Within r2SCAN meta-GGA, the (110) surface of Tl2ReCl2Br4 (space group C2/m) (5.7 Å film) (remark: not the ground state) is found to have a total magnetic moment per atom of 0.33 μB/atom.
A (101)-oriented surface of Mn3B2 (space group P4/mbm) (d_slab = 3.8 Å) was studied in GGA-PBEsol (remark: doubtful), where its total magnetic moment per atom equals 0.74 μB/atom.
Within mBEEF, ordered Hf0.5Zr0.5RuCo4 (space group P-4m2) is found to have a total magnetic moment per atom of 1.22 μB/atom.
Within r2SCAN meta-GGA, a (110)-oriented surface of Pd5Fe3 (space group P4/mmm) (d_slab = 7.6 Å) is found to have a total magnetic moment per atom of 1.44 μB/atom.